Calculated properties

When a-SiO2-B2O3-Al2O3 (molar ratio 61.1:24.3:14.6) is calculated with r²SCAN (remark: a learned potential made the glass), the static dielectric constant is 4.090.
We ran r²SCAN on a-Zr0.83Hf0.17O2 (remark: a learned potential made the glass) and found that its static dielectric constant is 22.803.
We ran r²SCAN on a-Si0.66Mg0.34O0.63N0.69 (remark: a learned potential made the glass) and found that its static dielectric constant is 9.043.
We ran r²SCAN on a-Ta2O5-GeO2-BaO (molar ratio 50.4:36.1:13.5) (remark: a learned potential made the glass) and found that its static dielectric constant is 15.645.